Task: estimate the HISS result for F substituting for Cl in a sheet of ZrSe2Cl2 (8.33% F).
Answer: calculated width of the largest electronic gap close to E_F 2.713 eV and calculated E_LUMO − E_HOMO 2.713 eV